Calculated properties

1. Br6MnNa2Rb (P1, No. 1): r2SCAN+U+rVV10 m_h* at 21° from [01−1] 3.2 m0, m_h* at 12° from [1−10] 7.9 m0, m_h* at 7° from [111] 28 m0
2. Na5S4Tl (P21/m, No. 11): r2SCAN shifted to the HSE06 gap calculated absorption onset energy minus bandgap 0.05 eV, direct optical absorption onset E_onset at 10 μm⁻¹ 2.96 eV, absorption coefficient at 589 nm from direct transitions 0.00 per μm, ideal solar cell efficiency η (thickness L = 0.5 μm, direct absorption) 14.0 %
3. Cr4CuGaSe8 (F-43m, No. 216): r2SCAN mean Bader basin volume V_Bader of Cu 15.5 Å3, mean Bader basin volume V_Bader of Ga 15.1 Å3, mean Bader basin volume V_Bader of Cr 10.7 Å3, mean Bader basin volume V_Bader of Se 27.0 Å3
4. sodium arsenide (Fm-3m, No. 225): r2SCAN incompressibility 28 GPa; vs experiment: Na3As (β): bulk modulus = 35.4 GPa
5. AlRh5Sc4 (P4/mmm, No. 123): r2SCAN DOS at the Fermi level 0.23 per eV per atom
6. CNSc6Sn2 (P4/mmm, No. 123): r2SCAN mean imaginary part of the interband dielectric function from 800 to 2500 nm 14
7. C30H26F8N4O2 (P-1, No. 2): r2SCAN+rVV10 shifted to the HSE06 gap long-wavelength refractive index 1.77, electronic dielectric constant 3.14, index of refraction at 589 nm 1.83, birefringence in the long-wavelength limit 0.396, birefringence Δn at 589 nm 0.471, Abbe number V_d 17
8. chromium sesquisulfide (R-3c, No. 167): r2SCAN G 63.5 GPa, elastic modulus (E) 159 GPa, lateral contraction ratio ν 0.25, ρ 3.89 g/cc, K 106 GPa, A^U 0.31; vs experiment: Cr2S3 (trigonal): density = 3.6 g/cm³ (powder, pyknometric)
9. Ca2CuNi3Si4 (P-4m2, No. 115): r2SCAN unscreened plasma frequency 5.07 eV, root-mean-square Fermi velocity 5.65 ×10⁵ m/s, product of resistivity and mean free path 11.2 ×10⁻¹⁶ Ω m², smallest intraband plasma frequency 3.65 eV, ω_p,max 5.65 eV, product of bulk resistivity and mean free path (ρ_0λ) along the optimal axis 9.06 ×10⁻¹⁶ Ω m²
10. AlHfRh2 (P4/mmm, No. 123): r2SCAN width of the hyperbolic frequency range 0.25 eV, mean imaginary part of the interband dielectric function from 800 to 2500 nm 20
11. MoO6Sb2 (P-1, No. 2): r2SCAN bulk modulus divided by modulus of rigidity 1.44, longitudinal sound velocity 4.05 km/s, shear-wave speed c_s 2.43 km/s, mean sound speed 2.69 km/s, Debye temperature (Θ_D) 329 K, κ_L,min 0.84 W/m-K
12. yttrium oxytungstate (P42/mnm, No. 136): r2SCAN with spin–orbit coupling spin splitting of the valence band 0.00 meV, VB spin-splitting coefficient α 0.00 eV Å, spin-splitting energy ΔE (CB) 0.00 meV, conduction band spin splitting parameter α_c 0.00 eV Å